Relaxed structures from a DFT study of interstitial O near the interface of amorphous Al2O3 on β-Ga2O3(-201)

They can include metastable forms and reference structures, such as a clean host or a free molecule. Learned potentials proposed many of the starting structures, and made any amorphous part.

A periodic cell (Al48Ga60O163, charge +1, net moment 1 μB), relaxed in r2SCAN:
271
Lattice="10.5862 0 0 0.3246 10.5813 0 0 0 25.3893" pbc="T T T"
Al 0.453 9.933 0.036
Ga 5.964 8.681 0.134
Ga 3.674 6.656 0.221
Ga 7.823 0.144 0.428
Ga 9.874 2.251 0.357
Ga 1.684 4.235 0.449
O 3.374 4.855 0.82
O 5.443 6.941 0.788
O 7.6 9.074 1.039
O 0.981 2.669 1.089
O 0.394 5.516 1.075
O 4.758 9.95 1.105
O 9.586 0.468 1.185
O 3.876 1.91 1.241
O 6.201 4.019 1.162
O 8.384 6.135 1.165
O 6.647 1.433 1.266
O 2.606 7.692 1.283
O 10.485 8.49 1.31
O 1.845 10.428 1.315
O 8.809 3.387 1.407
Ga 6.455 5.882 2.021
Ga 4.339 3.76 2.086
Ga 2.077 1.599 2.232
Ga 1.038 7.183 2.243
Ga 8.69 8.021 2.187
Ga 3.21 9.273 2.166
Ga 5.068 0.79 2.418
Ga 7.269 2.897 2.483
Ga 9.382 4.945 2.477
Ga 10.843 10.109 2.633
O 4.939 5.306 3.129
O 2.764 3.208 3.163
O 7.122 7.355 3.158
O 3.318 0.38 3.297
O 5.505 2.522 3.334
O 9.897 6.713 3.259
O 7.668 4.635 3.358
O 2.072 6.03 3.428
O 4.287 8.187 3.419
O 1.492 8.828 3.406
O 0.631 1.073 3.49
O 9.26 9.441 3.458
O 6.455 10.254 3.51
O 8.326 1.764 3.598
O 10.522 3.928 3.57
Ga 3.785 6.493 3.951
Ga 5.988 8.532 4.009
Ga 10.011 2.262 4.144
Ga 1.661 4.356 4.066
Ga 7.796 0.098 4.15
Ga 3.204 0.516 5.15
Ga 9.764 6.88 5.127
Ga 5.386 2.645 5.189
Ga 7.568 4.766 5.203
Ga 1.392 8.95 5.244
O 4.902 0.958 5.722
O 9.272 5.208 5.73
O 0.857 7.278 5.746
O 7.08 3.082 5.754
O 3.075 9.431 5.756
O 4.231 3.84 5.935
O 1.501 4.486 5.933
O 6.418 5.961 5.941
O 3.672 6.604 5.863
O 8.62 8.055 5.945
O 5.871 8.709 5.896
O 7.697 0.258 5.993
O 2.074 1.71 5.958
O 9.88 2.386 5.994
O 10.804 10.163 5.975
Ga 4.86 5.381 6.928
Ga 7.063 7.49 6.944
Ga 4.11 8.348 6.934
Ga 0.517 1.129 6.97
Ga 8.118 2.023 7.004
Ga 2.691 3.248 6.959
Ga 10.302 4.141 6.977
Ga 1.911 6.231 6.95
Ga 9.245 9.587 6.974
Ga 6.267 10.479 6.966
O 9.332 0.771 7.997
O 6.561 1.438 8.006
O 0.936 2.892 7.978
O 8.745 3.567 8.008
O 3.117 5.019 7.981
O 0.363 5.656 8.006
O 5.288 7.122 7.966
O 2.544 7.772 7.965
O 7.475 9.229 7.983
O 4.734 9.881 7.984
O 1.55 0.064 8.219
O 3.729 2.192 8.208
O 5.894 4.323 8.205
O 8.09 6.431 8.21
O 10.28 8.53 8.222
Ga 3.254 0.501 8.744
Ga 5.416 2.643 8.769
Ga 7.584 4.762 8.77
Ga 9.788 6.851 8.771
Ga 1.396 8.957 8.765
Ga 9.225 0.893 9.846
Ga 0.824 3.022 9.825
Ga 3.003 5.147 9.841
Ga 5.181 7.256 9.821
Ga 7.369 9.366 9.837
O 0.328 1.35 10.411
O 2.508 3.471 10.412
O 4.687 5.592 10.432
O 6.869 7.692 10.411
O 9.056 9.803 10.428
O 3.142 0.632 10.612
O 8.061 2.101 10.606
O 5.314 2.773 10.641
O 10.252 4.229 10.579
O 7.49 4.891 10.645
O 9.678 6.992 10.65
O 4.028 8.432 10.627
O 1.27 9.083 10.636
O 6.213 10.572 10.605
O 1.857 6.338 10.667
Ga 1.375 0.266 11.613
Ga 6.505 1.529 11.621
Ga 3.563 2.406 11.64
Ga 8.703 3.636 11.579
Ga 0.294 5.749 11.625
Ga 4.664 9.988 11.603
Ga 5.715 4.525 11.682
Ga 7.904 6.633 11.652
Ga 2.473 7.875 11.663
Ga 10.105 8.736 11.671
O 2.034 1.782 12.635
O 10.728 10.29 12.646
O 4.757 1.17 12.7
O 6.951 3.303 12.708
O 4.143 3.96 12.66
O 9.173 5.369 12.681
O 6.347 6.071 12.682
O 8.509 8.184 12.656
O 2.892 9.603 12.661
O 7.55 0.481 12.838
O 9.756 2.592 12.806
O 0.67 7.536 12.802
O 5.704 8.936 12.838
O 1.297 4.682 12.871
O 3.473 6.853 12.966
Ga 9.247 0.924 13.357
Ga 0.879 2.967 13.37
Ga 5.182 7.287 13.417
Ga 7.38 9.402 13.425
Ga 2.981 5.149 13.458
Al 9.352 5.199 14.42
Al 2.812 9.722 14.425
Al 4.675 1.197 14.498
Al 6.893 3.342 14.493
Al 0.524 7.657 14.62
O 4.466 10.14 14.93
O 6.295 1.756 14.986
O 8.596 3.731 15.012
O 7.83 6.119 15.009
O 1.354 0.286 15.137
O 0.2 5.945 15.117
O 8.464 7.307 15.075
O 9.14 1 15.208
O 0.768 2.943 15.211
O 5.629 4.453 15.194
O 2.153 8.245 15.161
O 3.537 2.293 15.348
O 2.908 5.057 15.279
O 5.402 7.386 15.29
O 7.271 9.596 15.273
O 10.06 8.87 15.464
Al 6.224 5.962 15.941
Al 1.891 1.757 16.034
Al 4.04 3.856 16.105
Al 10.679 10.43 16.095
Al 7.286 0.738 16.153
Al 9.649 2.699 16.223
Al 5.58 9.1 16.166
Al 1.365 5.144 16.453
Al 8.501 8.585 16.628
Al 2.35 8.317 16.966
O 5.618 0.179 17.065
O 0.15 1.403 17.125
O 7.956 2.305 17.058
O 10.459 4.178 17.181
O 3.966 9.048 17.25
O 1.501 6.785 17.34
O 8.658 10.288 17.321
O 2.627 4.123 17.424
O 6.929 5.311 17.374
O 6.775 8.16 17.358
O 1.091 9.502 17.454
O 2.622 1.06 17.568
O 5.095 3.566 17.67
O 9.296 7.252 17.687
Al 4.089 0.143 17.938
Al 6.968 3.413 18.114
Al 1.096 0.455 18.317
Al 8.205 5.99 18.366
Al 3.787 4.117 18.734
Al 0.354 7.427 18.715
Al 7.755 0.553 18.895
Al 10.194 4.109 18.919
O 8.436 4.287 18.97
Al 6.596 8.29 19.144
O 6.6 1.931 19.178
O 10.673 5.757 19.551
O 2.074 7.9 19.623
O 4.358 0.444 19.683
O 4.144 5.57 19.656
O 7.47 6.827 19.725
O 4.891 8.348 19.718
O 7.514 9.642 19.754
O 9.127 0.701 19.922
O 0.446 2.88 19.857
O 10.278 8.594 19.918
O 1.153 0.176 19.979
O 3.465 2.937 20.003
Al 3.581 7.179 20.131
Al 5.187 2.072 20.3
Al 1.918 3.073 20.83
Al 4.394 9.719 20.818
Al 10.515 1.278 20.932
Al 1.208 9.106 20.876
Al 9.042 9.605 20.903
O 5.793 3.724 20.968
Al 5.008 5.299 21.348
Al 0.305 5.822 21.311
Al 7.971 6.499 21.407
O 1.648 4.666 21.67
O 9.223 5.236 21.832
O 4.068 6.859 21.807
O 2.896 9.418 21.778
O 8.634 8.033 21.939
O 10.587 10.232 21.936
O 5.383 1.476 21.986
O 1.554 1.827 21.964
O 0.886 7.332 21.997
O 6.389 6.242 22.072
O 5.532 9.314 22.093
O 9.485 2.21 22.248
O 8.131 10.555 22.331
Al 6.147 0.068 22.76
Al 5.594 3.137 22.777
O 4.272 4.405 22.769
Al 5.469 7.641 22.841
Al 8.879 3.736 22.908
Al 9.244 0.651 23.238
Al 2.632 4.758 23.179
O 7.181 3.704 23.495
Al 3.091 9.406 23.573
Al 1.727 1.717 23.691
Al 0.966 7.369 23.738
Al 8.614 8.284 23.694
O 6.904 7.956 24
O 3.046 0.528 24.105
O 2.048 3.404 24.156
O 2.179 6.132 24.215
O 9.855 7.035 24.242
O 4.254 8.151 24.194
O 1.511 8.95 24.265
O 0.227 1.023 24.366
O 5.264 2.416 24.417
O 9.748 4.148 24.409
O 9.4 9.724 24.413
O 6.19 10.494 24.511
O 8.253 1.669 24.682
Al 4.481 0.968 25.152
Al 6.814 2.878 25.156
Al 9.577 5.653 25.302

A periodic cell (Al48Ga60O163, charge +1, net moment 1 μB), relaxed in r2SCAN:
271
Lattice="10.5862 0 0 0.3246 10.5813 0 0 0 25.3893" pbc="T T T"
Al 0.447 9.935 0.045
Ga 5.95 8.687 0.146
Ga 3.666 6.662 0.231
Ga 7.816 0.148 0.438
Ga 9.869 2.255 0.36
Ga 1.686 4.23 0.478
O 3.378 4.858 0.808
O 5.437 6.943 0.782
O 7.605 9.067 1.021
O 0.981 2.656 1.08
O 0.392 5.508 1.071
O 4.753 9.958 1.103
O 9.581 0.471 1.177
O 3.877 1.914 1.241
O 6.197 4.02 1.157
O 8.379 6.13 1.161
O 6.645 1.441 1.253
O 2.594 7.705 1.273
O 10.482 8.494 1.301
O 1.84 10.432 1.309
O 8.8 3.395 1.392
Ga 6.455 5.885 2.018
Ga 4.343 3.764 2.085
Ga 2.077 1.599 2.238
Ga 1.036 7.191 2.248
Ga 8.689 8.024 2.189
Ga 3.204 9.276 2.174
Ga 5.062 0.795 2.428
Ga 7.268 2.902 2.485
Ga 9.377 4.95 2.486
Ga 10.842 10.114 2.638
O 2.76 3.217 3.14
O 4.941 5.308 3.116
O 7.12 7.359 3.144
O 3.317 0.383 3.296
O 5.509 2.521 3.331
O 9.898 6.718 3.251
O 7.668 4.635 3.355
O 2.079 6.028 3.405
O 4.293 8.183 3.399
O 1.494 8.833 3.4
O 9.257 9.447 3.444
O 0.63 1.078 3.481
O 10.529 3.924 3.548
O 6.463 10.249 3.489
O 8.334 1.76 3.579
Ga 3.789 6.493 3.947
Ga 5.99 8.532 4.009
Ga 10.013 2.265 4.143
Ga 1.664 4.36 4.06
Ga 7.796 0.101 4.151
Ga 9.772 6.881 5.129
Ga 3.217 0.515 5.158
Ga 5.405 2.637 5.194
Ga 7.58 4.764 5.208
Ga 1.4 8.951 5.245
O 4.923 0.946 5.707
O 7.103 3.072 5.741
O 9.29 5.199 5.707
O 0.874 7.27 5.718
O 3.091 9.422 5.733
O 3.685 6.596 5.844
O 2.084 1.719 5.94
O 4.248 3.836 5.914
O 1.518 4.483 5.915
O 6.426 5.962 5.92
O 8.622 8.059 5.925
O 5.878 8.705 5.885
O 7.704 0.26 5.987
O 9.893 2.393 5.984
O 10.811 10.172 5.956
Ga 4.88 5.372 6.92
Ga 1.931 6.223 6.933
Ga 7.073 7.486 6.941
Ga 4.126 8.345 6.922
Ga 0.529 1.136 6.966
Ga 8.132 2.025 7.01
Ga 2.711 3.245 6.953
Ga 10.317 4.137 6.968
Ga 9.252 9.592 6.968
Ga 6.28 10.477 6.974
O 5.297 7.11 7.948
O 2.56 7.769 7.928
O 9.35 0.781 7.981
O 6.578 1.436 8.004
O 0.956 2.902 7.97
O 8.764 3.566 8.007
O 3.146 5.005 7.953
O 0.383 5.648 7.975
O 7.482 9.221 7.972
O 4.742 9.88 7.972
O 1.58 0.065 8.181
O 3.76 2.185 8.19
O 5.923 4.311 8.193
O 8.111 6.409 8.175
O 10.304 8.518 8.168
Ga 3.273 0.502 8.748
Ga 9.807 6.844 8.734
Ga 1.413 8.96 8.719
Ga 5.438 2.639 8.788
Ga 7.606 4.755 8.788
Ga 9.241 0.919 9.84
Ga 0.838 3.041 9.825
Ga 3.049 5.114 9.816
Ga 5.202 7.236 9.81
Ga 7.382 9.348 9.842
O 9.085 9.807 10.341
O 0.36 1.359 10.367
O 2.54 3.448 10.39
O 4.724 5.569 10.421
O 6.89 7.657 10.365
O 3.169 0.631 10.612
O 8.085 2.101 10.639
O 10.254 4.212 10.621
O 1.896 6.309 10.575
O 9.717 6.968 10.59
O 4.068 8.435 10.61
O 1.315 9.085 10.571
O 6.235 10.558 10.616
O 5.342 2.76 10.652
O 7.514 4.877 10.659
Ga 1.41 0.283 11.576
Ga 6.538 1.504 11.649
Ga 3.576 2.399 11.649
Ga 0.322 5.749 11.595
Ga 7.918 6.607 11.647
Ga 2.511 7.848 11.579
Ga 10.128 8.734 11.56
Ga 4.696 9.973 11.633
Ga 8.711 3.641 11.664
Ga 5.744 4.517 11.7
O 8.513 8.192 12.482
O 10.754 10.302 12.518
O 2.027 1.804 12.644
O 0.8 7.469 12.608
O 4.773 1.166 12.702
O 6.975 3.293 12.734
O 4.177 3.941 12.667
O 6.361 6.062 12.703
O 2.909 9.615 12.65
O 1.339 4.684 12.829
O 9.16 5.443 12.75
O 7.57 0.431 12.87
O 9.743 2.564 12.86
O 3.492 6.849 12.936
O 5.737 8.926 12.87
Ga 9.285 0.856 13.358
Ga 0.854 3.009 13.377
Ga 3.014 5.141 13.428
Ga 5.194 7.277 13.449
Ga 7.457 9.316 13.442
Al 0.716 7.548 14.376
O 9.926 8.691 14.409
Al 2.789 9.788 14.41
Al 4.696 1.228 14.496
Al 6.93 3.385 14.527
Al 9.159 5.564 14.566
O 4.45 10.183 14.946
O 6.319 1.766 14.989
O 8.579 3.938 15.052
O 0.235 5.998 15.085
O 2.153 8.282 15.132
O 1.306 0.292 15.193
O 9.116 0.976 15.214
O 0.762 2.964 15.227
O 5.695 4.523 15.214
O 3.558 2.338 15.341
O 2.912 5.085 15.251
O 5.355 7.384 15.316
O 7.303 9.483 15.305
O 8.028 6.711 15.368
Al 6.437 6.06 15.906
O 9.98 8.81 15.859
Al 1.904 1.786 16.001
Al 7.324 0.723 16.13
Al 4.085 3.925 16.085
Al 9.65 2.832 16.206
Al 5.544 9.079 16.156
Al 10.541 10.508 16.283
Al 1.376 5.197 16.429
Al 8.343 8.282 16.549
Al 2.307 8.373 16.936
O 7.957 2.365 17.006
O 5.646 0.162 17.074
O 0.114 1.474 17.192
O 10.482 4.247 17.195
O 3.926 9.09 17.251
O 2.65 4.197 17.412
O 6.9 5.285 17.42
O 1.496 6.836 17.355
O 6.694 8.123 17.407
O 8.665 10.319 17.352
O 1.084 9.562 17.522
O 2.64 1.125 17.563
O 5.09 3.521 17.687
O 9.258 7.212 17.804
Al 4.095 0.17 17.91
Al 6.967 3.437 18.076
Al 1.138 0.54 18.322
Al 8.165 5.95 18.422
Al 3.791 4.131 18.723
Al 0.322 7.421 18.71
Al 7.674 0.489 18.858
Al 10.208 4.134 18.924
O 8.451 4.263 19.005
O 6.626 1.924 19.188
Al 6.553 8.26 19.175
O 10.684 5.774 19.59
O 4.348 0.458 19.67
O 4.121 5.578 19.674
O 2.015 7.916 19.681
O 4.846 8.354 19.73
O 7.415 6.802 19.777
O 7.484 9.617 19.79
O 9.084 0.701 19.948
O 0.443 2.897 19.883
O 10.229 8.661 19.936
O 1.093 0.221 19.986
O 3.454 2.955 20.005
Al 3.538 7.185 20.141
Al 5.179 2.091 20.288
Al 1.922 3.108 20.847
Al 4.382 9.735 20.814
Al 1.196 9.13 20.908
Al 10.546 1.311 20.983
O 5.785 3.732 20.969
Al 8.973 9.579 20.98
Al 0.29 5.831 21.341
Al 4.985 5.307 21.35
Al 7.934 6.487 21.445
O 1.635 4.686 21.699
O 4.039 6.869 21.818
O 2.877 9.461 21.781
O 9.203 5.244 21.855
O 10.562 10.252 21.946
O 5.365 1.482 21.975
O 1.543 1.855 21.982
O 0.833 7.367 22.009
O 8.611 8.026 21.974
O 6.355 6.236 22.116
O 5.515 9.321 22.093
O 9.453 2.21 22.223
O 7.782 0.001 22.324
Al 6.118 0.08 22.765
Al 5.579 3.141 22.776
O 4.253 4.401 22.765
Al 8.858 3.742 22.91
Al 5.439 7.648 22.854
Al 2.626 4.772 23.202
Al 9.224 0.654 23.26
O 7.168 3.703 23.495
Al 3.079 9.423 23.582
Al 1.724 1.733 23.715
Al 8.596 8.261 23.746
Al 0.95 7.382 23.755
O 6.882 7.961 24.006
O 3.038 0.542 24.112
O 2.042 3.418 24.171
O 2.171 6.156 24.213
O 4.237 8.169 24.198
O 9.844 7.022 24.258
O 1.496 8.967 24.26
O 0.212 1.034 24.356
O 5.255 2.414 24.411
O 9.744 4.133 24.399
O 9.389 9.721 24.405
O 6.18 10.498 24.51
O 8.246 1.664 24.668
Al 4.477 0.969 25.163
Al 6.802 2.875 25.161
Al 9.573 5.629 25.311

A periodic cell (Al48Ga60O163, charge +2), relaxed in r2SCAN:
271
Lattice="10.5862 0 0 0.3246 10.5813 0 0 0 25.3893" pbc="T T T"
Al 0.449 9.934 0.039
Ga 5.953 8.686 0.139
Ga 3.667 6.661 0.221
Ga 7.817 0.149 0.436
Ga 9.87 2.252 0.358
Ga 1.682 4.232 0.461
O 3.374 4.858 0.809
O 5.44 6.942 0.781
O 7.601 9.069 1.026
O 0.979 2.661 1.08
O 0.393 5.514 1.071
O 4.753 9.958 1.1
O 9.582 0.469 1.178
O 3.873 1.914 1.242
O 6.197 4.023 1.16
O 8.381 6.136 1.163
O 6.645 1.441 1.261
O 2.599 7.7 1.277
O 10.482 8.493 1.303
O 1.839 10.43 1.311
O 8.799 3.393 1.396
Ga 6.458 5.882 2.019
Ga 4.336 3.764 2.086
Ga 2.073 1.602 2.238
Ga 1.035 7.188 2.248
Ga 8.69 8.023 2.189
Ga 3.204 9.278 2.175
Ga 5.062 0.798 2.429
Ga 7.265 2.902 2.49
Ga 9.378 4.95 2.483
Ga 10.84 10.113 2.637
O 4.933 5.315 3.119
O 7.114 7.363 3.147
O 2.756 3.218 3.151
O 3.314 0.384 3.297
O 5.501 2.529 3.334
O 9.894 6.718 3.257
O 7.663 4.641 3.356
O 2.073 6.032 3.421
O 4.286 8.188 3.411
O 1.49 8.832 3.404
O 9.255 9.447 3.448
O 0.627 1.078 3.486
O 6.458 10.254 3.498
O 8.328 1.765 3.589
O 10.522 3.926 3.56
Ga 3.781 6.499 3.96
Ga 5.984 8.537 4.015
Ga 1.657 4.361 4.07
Ga 7.793 0.103 4.154
Ga 10.009 2.265 4.151
Ga 9.766 6.88 5.133
Ga 3.205 0.517 5.157
Ga 5.387 2.646 5.197
Ga 7.569 4.767 5.209
Ga 1.393 8.951 5.248
O 4.907 0.955 5.714
O 7.086 3.079 5.747
O 9.276 5.204 5.723
O 0.862 7.275 5.739
O 3.079 9.428 5.748
O 4.23 3.844 5.93
O 1.501 4.487 5.932
O 6.416 5.965 5.934
O 3.672 6.605 5.863
O 8.619 8.057 5.94
O 5.872 8.711 5.894
O 7.697 0.26 5.992
O 2.072 1.714 5.954
O 9.88 2.388 5.995
O 10.803 10.166 5.971
Ga 4.861 5.383 6.931
Ga 7.063 7.491 6.946
Ga 4.111 8.35 6.939
Ga 0.518 1.131 6.974
Ga 8.119 2.024 7.009
Ga 2.691 3.25 6.963
Ga 10.303 4.141 6.982
Ga 1.912 6.231 6.954
Ga 9.245 9.589 6.976
Ga 6.268 10.482 6.97
O 9.334 0.772 7.998
O 6.562 1.441 8.004
O 0.937 2.893 7.98
O 8.745 3.569 8.008
O 3.119 5.02 7.981
O 0.364 5.658 8.002
O 5.29 7.122 7.964
O 2.543 7.774 7.961
O 7.477 9.229 7.982
O 4.733 9.885 7.981
O 1.553 0.064 8.215
O 3.732 2.192 8.203
O 5.898 4.323 8.201
O 8.094 6.429 8.204
O 10.282 8.529 8.219
Ga 3.255 0.503 8.748
Ga 5.417 2.645 8.773
Ga 7.586 4.762 8.775
Ga 9.789 6.85 8.773
Ga 1.398 8.958 8.766
Ga 9.23 0.897 9.848
Ga 0.827 3.024 9.831
Ga 3.006 5.145 9.844
Ga 5.188 7.252 9.823
Ga 7.374 9.361 9.838
O 0.335 1.349 10.411
O 2.514 3.467 10.411
O 4.694 5.586 10.429
O 6.877 7.685 10.408
O 9.066 9.798 10.418
O 3.147 0.631 10.615
O 8.067 2.1 10.612
O 5.319 2.77 10.643
O 10.255 4.229 10.587
O 7.495 4.888 10.648
O 9.684 6.987 10.649
O 4.034 8.431 10.623
O 1.277 9.081 10.635
O 6.22 10.568 10.605
O 1.86 6.336 10.665
Ga 1.382 0.269 11.617
Ga 6.511 1.524 11.622
Ga 3.566 2.404 11.645
Ga 8.707 3.637 11.592
Ga 0.297 5.748 11.636
Ga 4.67 9.983 11.602
Ga 5.72 4.519 11.683
Ga 7.911 6.623 11.653
Ga 2.482 7.87 11.659
Ga 10.122 8.734 11.66
O 2.037 1.782 12.644
O 8.514 8.195 12.624
O 10.735 10.286 12.645
O 4.764 1.166 12.7
O 6.956 3.302 12.713
O 4.152 3.954 12.664
O 9.173 5.371 12.698
O 6.348 6.069 12.68
O 2.901 9.601 12.661
O 7.552 0.475 12.842
O 9.759 2.588 12.814
O 0.673 7.528 12.796
O 5.706 8.932 12.842
O 1.307 4.679 12.87
O 3.478 6.849 12.964
Ga 9.251 0.918 13.352
Ga 0.879 2.972 13.374
Ga 5.186 7.282 13.421
Ga 7.384 9.39 13.425
Ga 2.988 5.146 13.456
Al 2.821 9.717 14.424
Al 4.687 1.197 14.493
Al 6.897 3.347 14.496
Al 9.32 5.229 14.453
Al 0.528 7.644 14.609
O 4.474 10.144 14.944
O 6.302 1.759 14.998
O 8.6 3.721 15.032
O 7.818 6.098 15.048
O 8.451 7.331 15.033
O 0.208 5.937 15.123
O 1.358 0.268 15.155
O 9.139 0.996 15.209
O 0.776 2.93 15.219
O 5.63 4.449 15.213
O 2.161 8.234 15.151
O 2.912 5.047 15.277
O 5.392 7.386 15.293
O 7.27 9.606 15.269
O 3.547 2.285 15.352
O 10.078 8.863 15.451
Al 6.233 5.97 15.947
Al 1.905 1.746 16.025
Al 7.315 0.722 16.125
Al 4.049 3.85 16.102
Al 10.666 10.42 16.104
Al 9.662 2.692 16.224
Al 5.592 9.092 16.159
Al 1.374 5.134 16.44
Al 8.516 8.541 16.573
Al 2.363 8.307 16.943
O 5.655 0.16 17.101
O 0.151 1.386 17.135
O 7.97 2.265 17.098
O 10.47 4.171 17.185
O 1.524 6.775 17.345
O 6.787 8.133 17.343
O 3.972 9.043 17.252
O 8.694 10.253 17.3
O 2.64 4.118 17.424
O 6.903 5.298 17.399
O 1.091 9.472 17.475
O 2.634 1.051 17.569
O 5.103 3.532 17.691
O 9.311 7.244 17.692
Al 4.103 0.135 17.932
Al 6.974 3.412 18.117
Al 1.115 0.442 18.3
Al 8.198 5.99 18.362
Al 3.791 4.112 18.735
Al 0.368 7.424 18.692
Al 7.74 0.541 18.831
Al 10.198 4.118 18.917
O 8.441 4.29 18.971
Al 6.596 8.291 19.124
O 6.613 1.928 19.208
O 10.677 5.769 19.555
O 2.053 7.903 19.647
O 4.351 0.447 19.684
O 4.141 5.569 19.656
O 7.475 6.837 19.724
O 4.89 8.348 19.712
O 7.515 9.647 19.739
O 9.115 0.709 19.913
O 0.437 2.889 19.872
O 10.253 8.608 19.921
O 1.112 0.181 19.974
O 3.459 2.942 20.015
Al 3.576 7.181 20.121
Al 5.173 2.07 20.303
Al 1.913 3.09 20.837
Al 4.397 9.716 20.814
Al 10.522 1.297 20.942
Al 1.206 9.104 20.902
Al 8.999 9.611 20.925
O 5.785 3.725 20.97
Al 5.001 5.306 21.345
Al 0.301 5.829 21.312
Al 7.963 6.505 21.404
O 1.643 4.679 21.678
O 9.216 5.248 21.833
O 4.061 6.868 21.801
O 2.89 9.436 21.775
O 8.62 8.046 21.946
O 10.567 10.242 21.928
O 5.364 1.482 21.992
O 1.537 1.834 21.965
O 0.86 7.358 21.992
O 6.382 6.247 22.071
O 5.533 9.316 22.09
O 9.467 2.215 22.23
O 7.793 0.003 22.315
Al 6.132 0.078 22.761
Al 5.585 3.14 22.782
O 4.268 4.41 22.767
Al 5.458 7.645 22.839
Al 8.866 3.749 22.905
Al 9.232 0.653 23.248
Al 2.629 4.765 23.186
O 7.173 3.703 23.495
Al 3.087 9.414 23.576
Al 1.724 1.722 23.699
Al 0.959 7.377 23.741
Al 8.61 8.272 23.715
O 6.896 7.956 23.999
O 3.042 0.535 24.105
O 2.044 3.41 24.156
O 2.176 6.148 24.205
O 9.851 7.028 24.241
O 4.25 8.16 24.192
O 1.503 8.96 24.257
O 0.216 1.028 24.354
O 5.261 2.413 24.421
O 9.743 4.143 24.401
O 9.391 9.724 24.403
O 6.187 10.498 24.509
O 8.249 1.667 24.673
Al 4.473 0.964 25.163
Al 6.813 2.878 25.166
Al 9.575 5.645 25.306
